| compound | system | theory | remark | bulk-to-segregation-site energy difference for the solute, substitutional in bulk RuAl as reference (negative = exothermic segregation) [eV] |
|---|---|---|---|---|
| Ag substituting for Ru at the Σ5 (310)[001] symmetric tilt grain boundary in RuAl with the CsCl structure | on a Ru site at a distance of 2.5 Å from the grain boundary plane, 1 solute atom per 0.84 nm² of boundary | r²SCAN | not checked against measurements | 0.44 |